Simulation summary

| Compound | Symmetry | Case | Functional | Result |
|---|---|---|---|---|
| MoSiC2 | P3m1 | +3% equibiaxial strain in (10-10) | PET-MAD-S 1.6 (machine-learned potential) | lowest q = 0 optical phonon frequency ν_opt (minus sign if imaginary) 165.2 cm-1 |
| zinc cadmium telluride ZnCd3Te4 | P-43m | - | WC | G_Hill 13.33 GPa; isotropic Young's modulus in the Voigt–Reuss–Hill (VRH) scheme 36.41 GPa; C11 56.71 GPa; C12 39.62 GPa; C44 17.95 GPa |